Calculated properties

TiVSiO<sub>5</sub> (space group No. 15) | r2SCAN+U (remark: not an altermagnet) | degree of spin polarisation of a current flowing in the best direction: 0.00 % | max. AM spin splitting: 0.00 eV | average AM spin splitting: 0.000 eV
FeO (space group No. 15) | r2SCAN+U | degree of spin polarisation of a current flowing in the best direction: 0.00 % | max. AM spin splitting: 0.00 eV | average AM spin splitting: 0.000 eV | E(lowest non-altermagnetic order) − E(lowest altermagnetic order): -18.7 meV per magnetic atom
Ti<sub>2</sub>O<sub>3</sub> (space group No. 15) | r2SCAN+U (remark: not an altermagnet) | degree of spin polarisation of a current flowing in the best direction: 0.00 % | max. AM spin splitting: 0.00 eV | average AM spin splitting: 0.000 eV
Bi<sub>2</sub>MnO<sub>4</sub> (space group No. 14) | DFT-r2SCAN (remark: not an altermagnet, but too close in energy to one to be ranked) | degree of spin polarisation of a current flowing in the best direction: 0.00 % | max. AM spin splitting: 0.00 eV | average AM spin splitting: 0.000 eV
SrMnN (space group No. 63) | DFT-r2SCAN (remark: not an altermagnet) | degree of spin polarisation of a current flowing in the best direction: 0.00 % | max. AM spin splitting: 0.00 eV | average AM spin splitting: 0.000 eV
V<sub>2</sub>MoO<sub>5</sub> (space group No. 15) | r2SCAN+U (remark: not an altermagnet) | degree of spin polarisation of a current flowing in the best direction: 0.00 % | max. AM spin splitting: 0.00 eV | average AM spin splitting: 0.000 eV
HoFeC<sub>2</sub> (space group No. 38) | DFT-r2SCAN | degree of spin polarisation of a current flowing in the best direction: 0.00 % | max. AM spin splitting: 0.00 eV | average AM spin splitting: 0.000 eV
Cr<sub>2</sub>Br<sub>3</sub>Cl<sub>3</sub> (space group No. 155) | r2SCAN+U (remark: not an altermagnet) | degree of spin polarisation of a current flowing in the best direction: 0.00 % | max. AM spin splitting: 0.00 eV | average AM spin splitting: 0.000 eV
TiTcO4 (space group C2/m) | r2SCAN+U (remark: not an altermagnet) | degree of spin polarisation of a current flowing in the best direction: 0.00 % | max. AM spin splitting: 0.00 eV | average AM spin splitting: 0.000 eV
CsCr<sub>2</sub>F<sub>6</sub> (space group No. 74) | DFT-r2SCAN (remark: not an altermagnet) | degree of spin polarisation of a current flowing in the best direction: 0.00 % | max. AM spin splitting: 0.00 eV | average AM spin splitting: 0.000 eV
MgMo<sub>4</sub>O<sub>8</sub> (space group No. 5) | r2SCAN+U (remark: not an altermagnet) | degree of spin polarisation of a current flowing in the best direction: 0.00 % | max. AM spin splitting: 0.00 eV | average AM spin splitting: 0.000 eV
Cu<sub>3</sub>O<sub>2</sub>F<sub>2</sub> (space group No. 14) | r2SCAN+U+rVV10 (remark: not an altermagnet) | degree of spin polarisation of a current flowing in the best direction: 0.00 % | max. AM spin splitting: 0.00 eV | average AM spin splitting: 0.000 eV
Gd<sub>2</sub>Ge<sub>2</sub>O<sub>7</sub> (space group No. 1) | DFT-r2SCAN (remark: not an altermagnet) | degree of spin polarisation of a current flowing in the best direction: 0.00 % | max. AM spin splitting: 0.00 eV | average AM spin splitting: 0.000 eV
Mn<sub>4</sub>Ni<sub>2</sub>As (space group No. 123) | DFT-r2SCAN (remark: not an altermagnet) | degree of spin polarisation of a current flowing in the best direction: 0.00 % | max. AM spin splitting: 0.00 eV | average AM spin splitting: 0.000 eV
Tb4FeNi3C3 (space group Ama2) | DFT-r2SCAN | degree of spin polarisation of a current flowing in the best direction: 4 % | max. AM spin splitting: 0.47 eV | average AM spin splitting: 0.049 eV
Ni2O(PO4) (space group I41/amd) | r2SCAN+U (remark: not an altermagnet) | degree of spin polarisation of a current flowing in the best direction: 0.00 % | max. AM spin splitting: 0.00 eV | average AM spin splitting: 0.000 eV
Cr<sub>2</sub>SiO<sub>4</sub> (space group No. 70) | r2SCAN+U | degree of spin polarisation of a current flowing in the best direction: 0.00 % | max. AM spin splitting: 0.00 eV | average AM spin splitting: 0.000 eV | E(lowest non-altermagnetic order) − E(lowest altermagnetic order): -2.4 meV per magnetic atom
Mn2NiGe2 (space group P-6m2) | DFT-r2SCAN (remark: not an altermagnet) | degree of spin polarisation of a current flowing in the best direction: 0.00 % | max. AM spin splitting: 0.00 eV | average AM spin splitting: 0.000 eV
kröhnkite-type Na<sub>2</sub>Mn(SO<sub>4</sub>)<sub>2</sub>·2H<sub>2</sub>O | r2SCAN+U | degree of spin polarisation of a current flowing in the best direction: 0.00 % | max. AM spin splitting: 0.00 eV | average AM spin splitting: 0.000 eV | E(lowest non-altermagnetic order) − E(lowest altermagnetic order): -1.8 meV per magnetic atom
ZrV2O6 (space group Cm) | r2SCAN+U (remark: not an altermagnet) | degree of spin polarisation of a current flowing in the best direction: 0.00 % | max. AM spin splitting: 0.00 eV | average AM spin splitting: 0.000 eV
Cu<sub>3</sub>(PO<sub>4</sub>)<sub>2</sub> (space group No. 14) | DFT-r2SCAN | degree of spin polarisation of a current flowing in the best direction: 0.00 % | max. AM spin splitting: 0.00 eV | average AM spin splitting: 0.000 eV | E(lowest non-altermagnetic order) − E(lowest altermagnetic order): -2.1 meV per magnetic atom
Ba2Ti5O9 (space group Pmm2) | r2SCAN+U (remark: not an altermagnet) | degree of spin polarisation of a current flowing in the best direction: 0.00 % | max. AM spin splitting: 0.00 eV | average AM spin splitting: 0.000 eV
ScIrO<sub>4</sub> (space group No. 14) | DFT-r2SCAN (remark: not an altermagnet) | degree of spin polarisation of a current flowing in the best direction: 0.00 % | max. AM spin splitting: 0.00 eV | average AM spin splitting: 0.000 eV
MnVO<sub>4</sub> (space group No. 74) | r2SCAN+U (remark: not an altermagnet) | degree of spin polarisation of a current flowing in the best direction: 0.00 % | max. AM spin splitting: 0.00 eV | average AM spin splitting: 0.000 eV
GdRuO4 (space group Pc) | DFT-r2SCAN (remark: not an altermagnet) | degree of spin polarisation of a current flowing in the best direction: 0.00 % | max. AM spin splitting: 0.00 eV | average AM spin splitting: 0.000 eV
CoNi (space group No. 227) | DFT-r2SCAN (remark: not an altermagnet) | degree of spin polarisation of a current flowing in the best direction: 0.00 % | max. AM spin splitting: 0.00 eV | average AM spin splitting: 0.000 eV
CeCuSe2 (space group P21/c) | DFT-r2SCAN (remark: not an altermagnet, but too close in energy to one to be ranked) | degree of spin polarisation of a current flowing in the best direction: 0.00 % | max. AM spin splitting: 0.00 eV | average AM spin splitting: 0.000 eV
LiNiO<sub>2</sub> (space group No. 14) | r2SCAN+U (remark: not an altermagnet) | degree of spin polarisation of a current flowing in the best direction: 0.00 % | max. AM spin splitting: 0.00 eV | average AM spin splitting: 0.000 eV
Ni<sub>2</sub>Te<sub>3</sub>O<sub>8</sub> (space group No. 15) | r2SCAN+U | degree of spin polarisation of a current flowing in the best direction: 0.00 % | max. AM spin splitting: 0.00 eV | average AM spin splitting: 0.000 eV | E(lowest non-altermagnetic order) − E(lowest altermagnetic order): -4.9 meV per magnetic atom
CaMnSiO<sub>5</sub> (space group No. 15) | r2SCAN+U | degree of spin polarisation of a current flowing in the best direction: 0.00 % | max. AM spin splitting: 0.00 eV | average AM spin splitting: 0.000 eV | E(lowest non-altermagnetic order) − E(lowest altermagnetic order): -4.0 meV per magnetic atom
YZrMn<sub>2</sub>C<sub>2</sub> (space group No. 115) | r2SCAN+rVV10 (remark: not an altermagnet) | degree of spin polarisation of a current flowing in the best direction: 0.00 %
Tb<sub>2</sub>FeCoSi<sub>2</sub> (space group No. 31) | DFT-r2SCAN | degree of spin polarisation of a current flowing in the best direction: 9 % | max. AM spin splitting: 0.22 eV | average AM spin splitting: 0.034 eV | E(lowest non-altermagnetic order) − E(lowest altermagnetic order): 1.7 meV per magnetic atom